crystal	symmetry	method	average of the 8 shortest interatomic distances from the Mo site [Å]
Mo$_{3}$CrV$_{8}$	C2/m	DFT (PBEsol)	2.603